{"compound": "LaTiTaO6", "space_group": "C2, monoclinic", "method": "the study of doping limits (r2SCAN, against HSE06's band edges)", "E_F − E_V at the p-type doping limit [eV]": 2.46, "n-type doping limit below the conduction band minimum [eV]": 0.86}